Simulation summary

Compound & Symmetry & System & Method & Result \\
\hline
SrHOCl & P6_3mc & (11-20) face, t_film = 6.2 Å & DFT (PBEsol) & electron affinity χ 1.60 eV \\
Cs2Pt3Se4 & Fmmm & P on the Se site (P_{Se}), 1 out of 16 & r2SCAN+D3(BJ) & total magnetization of the cell 1 μ_B; maximum spin magnetic moment on a single atom 0.199 μ_B \\
Cu2ZnAlTe4 & I-42m & - & r2SCAN meta-GGA & a-axis lattice constant 5.965 Å; c 12.17 Å \\
LaPdGeN & P4/nmm & (100) face, t_film = 3.9 Å & r2SCAN meta-GGA & calculated E_gap 0.00 eV \\